Computed values

r²SCAN predicts that a dilute B solute on Si's site in CaPdSi [P21/c] has a solution energy E_sol at solute saturation of 1.36 eV and a volume change of -1.8 Å³ per solute atom.